HSE06 on r2SCAN geometries predicts that an O atom (bonded to 1 In, 1 Ga and 2 Zn; 3.68 Å from the defect) at interstitial H (charge +1; as a hydroxyl; nearest metals Zn at 2.5 Å, In at 2.6 Å, Ga at 2.9 Å, Zn at 2.9 Å and Zn at 3.1 Å) in melt-quenched amorphous InGaZnO₄ (quench rate 3 K/ps) (remark: such values missed their lab check; a learned potential made the glass; includes a lasting rearrangement of the glass) has a ¹⁷O quadrupole coupling C_Q (eQV_zz/h) of -1.83 MHz.